Simulation summary

Within r2SCAN meta-GGA, Na4Zn3Ni9O16 (P-1) is found to have an energy relative to the most stable decomposition products of 34 meV atom⁻¹.
Within r2SCAN meta-GGA, AlNbO3 (P-6m2) is found to have an energy relative to the most stable decomposition products of 0 meV atom⁻¹.
CuC4N3 (Cc) was studied in r2SCAN meta-GGA, where its energy relative to the most stable decomposition products equals 424 meV atom⁻¹.
Within r2SCAN+rVV10, PbGe2Se2S (Cc) is found to have an energy relative to the most stable decomposition products of 44 meV atom⁻¹.
Within r2SCAN meta-GGA, Na2TiO3 (C2/m) is found to have an energy relative to the most stable decomposition products of 17 meV atom⁻¹.
Within HSE06+D3, NbS2Br2 (C2/m) is found to have an energy relative to the most stable decomposition products of -76 meV atom⁻¹.
Within r2SCAN+rVV10, K2ZnGeS4 (P4_2/nnm) is found to have an energy relative to the most stable decomposition products of 43 meV atom⁻¹.
Within r2SCAN meta-GGA, CePt5Si (P4/mmm) is found to have an energy relative to the most stable decomposition products of 33 meV atom⁻¹ and a total DOS at the Fermi energy of 0.45 per eV per atom.